| Compound | System | Method | Remark | Result |
|---|---|---|---|---|
| amorphous InGaZnO4 (cooled at 3 K/ps) | O vacancy (charge +1; the missing O was bonded to 3 Ga; nearest metals Ga at 1.9 Å, Ga at 1.9 Å, Ga at 2.2 Å, Ga at 2.9 Å and Zn at 3.4 Å) | HSE | not checked against measurements; a learned potential made the glass | energy with respect to the mean of the two adjacent charge states (positive means this state is never stable) 1.96 eV |
| a-InGaZnO (In:Ga:Zn = 1:1:2) | O vacancy holding one H (charge 0; as H on metal; the missing O was bonded to 2 Ga and 1 Zn; nearest metals Ga at 1.5 Å, Zn at 2.0 Å, In at 3.0 Å, Zn at 3.2 Å and Zn at 3.3 Å) | HSE | not checked against measurements; a learned potential made the glass | energy with respect to the mean of the two adjacent charge states (positive means this state is never stable) 0.96 eV |
| a-Ga-Zn-O (cation ratio Ga:Zn = 1:5) | O vacancy holding one H (charge 0; as H on metal; the missing O was bonded to 5 Zn; nearest metals Zn at 2.0 Å, Zn at 2.2 Å, Zn at 2.2 Å, Zn at 2.4 Å and Zn at 2.5 Å) | HSE | not checked against measurements; a learned potential made the glass; it may ionize in a larger cell | energy with respect to the mean of the two adjacent charge states (positive means this state is never stable) 0.11 eV |
| a-InGaZnO (In:Ga:Zn = 2:3:1) | interstitial H (charge 0; as H on metal; nearest metals Zn at 1.8 Å, Ga at 2.6 Å, Ga at 2.7 Å, Ga at 2.9 Å and Zn at 3.1 Å) | HSE | not checked against measurements; a learned potential made the glass | ΔE vs. mean of neighbouring charge states (positive if this form is never stable, hydride at -1 only) 2.00 eV |